Calculations on C on O's site next to F on O's site in HfZrO4 (space group Pc) (polar orthorhombic phase, Hf and Zr in alternate (001) planes, charge 0, spin 1/2, on the O site with 1 Hf and 2 Zr at a mean 2.11 Å and the O site with 2 Hf and 2 Zr at a mean 2.19 Å, about C1 symmetry, nucleus: C with 2 Hf at 2.15 to 2.26 Å and 2 Zr at 2.20 to 2.22 Å, part of the defect and with the most spin) with PBEsol on HSE06 geometries (remark: this charge is never the stable one) yield a ¹³C isotropic hyperfine parameter a_iso of 32.5 MHz, a dipolar part of the ¹³C hyperfine interaction, (A∥ − A_iso)/2 of 52.2 MHz and a local spin population from Voronoi analysis of 0.615 electrons.
Calculations on the reaction Mn(CH3COO)* + Cl* → Mn vacancy + MnCl(CH3COO)(g) at a top Mn atom (originally bonded to 5 Cl) on MnCl2(10-14) (lateral cell area of 1.58 nm²) with HSE06-D3(BJ)//r2SCAN+rVV10 (remark: not checked against measurements) yield an E_des of the etch product of 3.05 eV.
Calculations on Co(CH3N(CH3)CH2CHN(CH3)CH3)Cl2(ads) → CoCl2(ads) + CH3N(CH3)CH2CHN(CH3)CH3(ads) on Co(0001) with harmonic transition-state theory on r2SCAN+rVV10//rev-vdW-DF2 (remark: the same calculation in rev-vdW-DF2 missed its lab check on barriers; its magnetic state may differ from rev-vdW-DF2's) yield a log10(k_1/s⁻¹), forward step, T = 200 °C of 9.7, a log10(k_1/s⁻¹), forward step, T = 300 °C of 10.2 and a log10(k_1/s⁻¹), forward step, T = 400 °C of 10.6.
Calculations on the reaction Cu(acac)2 → Cu(acac)* + acac* (dissociative adsorption) on bare W(110) facet (1.13 nm² slab cell) with RPBE//r2SCAN+rVV10 (remark: r2SCAN+rVV10 missed its lab check on barriers; a higher saddle may lie on the way; a lower path may exist; crowded by its periodic images; other bonds change too; the saddle covers only a later part of the step; the saddle covers only part of the step) yield an activation energy of the reverse reaction of 1.33 eV.
With r2SCAN+rVV10, we obtain for the etch step Cl(g) → Cl (on its neighbour Si), with the surface's Si-Si parted (the first reaction of Cl• near the C-Si back bond of (*Si)2CCl2; once the site has reacted with 1 Cl2; C in place of the reacting Si atom) on Si(100)-(2×1) slab fully Cl-capped at the dimers, one Cl per dimer atom (lateral cell area of 1.18 nm²) (remark: includes the strain of a crowded layer; its electronic state is in doubt; the etchant has already bound at the start; the saddle may be that of another motion; without the halogen atom's spin-orbit coupling) a zero-point energy correction to the transition-state energy, relative to the separated reactants of 0.00 eV.
With binary-encounter-Bethe (BEB) theory on G0W0 levels//ωB97X-D3(BJ), we obtain for gaseous CF3CHFCF3 (name: 1,1,1,2,3,3,3-heptafluoropropane) (remark: not checked against measurements) a total ionization cross section at an incident electron energy of 15 eV of 0.0453 Å², a total ionization cross section at an incident electron energy of 20 eV of 1.17 Å², a total ionization cross section at an incident electron energy of 30 eV of 4.86 Å², a total ionization cross section at an incident electron energy of 50 eV of 9.40 Å², a total ionization cross section at an incident electron energy of 70 eV of 11.5 Å² and a total ionization cross section at an incident electron energy of 100 eV of 12.5 Å².
With HSE06, we obtain for a defect pair of titanium at the aluminum position and silicon at the aluminum position in wurtzite AlN (space group P6_3mc) (charge 0, spin 1, about C1 symmetry, nucleus: Al with 4 N at 1.83 to 1.97 Å, 3.14 Å from the atom with the most spin) (remark: the isotropic part lacks core polarization) a smallest-magnitude principal component of A(²⁷Al) of 6.59 MHz, a principal ²⁷Al hyperfine coupling of second-largest magnitude of 6.94 MHz and an aluminum-27 A-tensor principal value with the largest magnitude of 8.74 MHz.
Calculations on the SiH4* + Br* → SiH3* + HBr* step on the (110) facet of tetragonal-phase MoSi2 with Mo/Si termination with rev-vdW-DF2 (remark: not checked against measurements) yield a reaction energy with each species adsorbed separately of 1.27 eV.
With optB88-vdW//rev-vdW-DF2, we obtain for the reaction RhCl(PF3)2* → RhCl(PF3)* + PF3* on Rh(111) precovered with 15.9 Zn per nm² (1.57 nm² cell) (remark: the same calculation in rev-vdW-DF2 missed its lab check on clean surfaces' barriers; it may split as it lands; no saddle was found on the path) an E_a along the proposed path (from the adsorbed reactant) of 1.22 eV.
With DD-PBE0 on HSE06 geometries, we obtain for a defect pair of nitrogen at the oxygen position and silver at the zinc position in wurtzite ZnO (space group P6_3mc) (charge +3, spin 1/2, about Cs symmetry, nucleus: Zn with 3 O at 1.89 to 1.93 Å, 2.82 Å from the atom with the most spin, mean of 2 alike) a ⁶⁷Zn quadrupolar coupling constant C_Q of 55.0 MHz and a local spin population from Voronoi analysis of 0.009 electrons.
Calculations on the reaction O-H* + O-SiH2(NEt2)* → (O)2SiH2* + HNEt2 (later ligand exchange; following O-H* + SiH2(NEt2)2 → O-SiH2(NEt2)* + HNEt2; the grafted Si is bonded to one O of the surface) on hydroxylated monoclinic HfO2(-111), with 2.3 terminal OH and 2.3 bridging OH per nm² (1.31 nm² cell) with HSE06-D3(BJ)//r2SCAN+rVV10 (remark: not checked against measurements; other bonds change too) yield a reaction energy to the separated products of 1.30 eV, a surface reaction energy before desorption of the gaseous product of 0.50 eV and a ΔE_des (gaseous product) of 0.80 eV.
With r2SCAN+rVV10, we obtain for GaN in the flat-layer P6_3/mmc-type hexagonal structure (planarity imposed), with Zn on 4.17% and Ge on 4.17% of cation sites (zero pressure, one Ga44Zn2Ge2N48 SQS) an ECN(N) of 3.5 and a mean bond length at N sites of 1.934 Å.
With r2SCAN+rVV10, we obtain for a C atom (in C5HF6O2; bonded to 3 F and C; C-F 1.33 to 1.38 Å, C-C 1.53 Å) of reacted hexafluoroacetylacetone (enol) (split into C5HF6O2 (on Y) and H (on O)) on fluorinated (111) face of bixbyite-structured Y2O3 carrying 3.1 bridging fluorine atoms per square nanometer (surface coverage 0.52 nm⁻²) (remark: other products may be lower) a perpendicular height above the outermost heavy atom of the adsorbate-free substrate of 1.9 Å.
Calculations on Re on Hf's site in Hf (space group P63/mmc) with optB86b-vdW on r2SCAN geometries (remark: not checked against measurements) yield a solution energy of Re relative to bulk Re of 0.79 eV.
With r²SCAN, we obtain for AlN in the flat-layer P6_3/mmc-type hexagonal structure (planarity imposed), with Mg on 16.7% and Hf on 16.7% of cation sites (in-plane cell vectors of the wurtzite phase's (0001) plane scaled by -1% biaxial strain, one special quasi-random Al32Mg8Hf8N48 cell) (remark: the same calculation in HSE06 missed its lab check) a computed band-gap energy (counting any defect levels) of 1.30 eV.
Calculations on an In atom (bonded to 5 O at 2.06 to 2.25 Å) in amorphous InGaZnO_x (In/Ga/Zn molar ratio 10/1/1) (undefected host, quenched structure no. 6) with r2SCAN with semicore states (remark: such values missed their lab check, which had only other elements; a learned potential made the glass) yield an indium-115 quadrupolar coupling C_Q of -241 MHz.